First-principles data

| compound | system | method | remark | mean energy of the second-lowest minority-spin Mn d level in the conduction band above the valence band edge [eV] | bottom of the second-lowest minority-spin Mn d level in the conduction band above the valence band edge [eV] | highest energy of the second-lowest minority-spin manganese d level in the conduction band above the valence-band top [eV] | electron occupancy of the next-to-lowest minority-spin Mn d level lying in the conduction band [%] | share of the second-lowest minority-spin Mn d level in the conduction band residing on Mn [%] |
|---|---|---|---|---|---|---|---|---|
| InGaZnO4:Mn (R3m, 11.1% substitution on the Ga site, [Mn] = 1.4×10²¹ cm⁻³) | crystal with Ga and Zn in separate layers, periodic array of neutral dopants, at the undoped r2SCAN lattice, no spin-orbit coupling | HSE06 on r2SCAN geometries | not checked against measurements | 6.29 | 6.21 | 6.37 | 0.0 | 48 |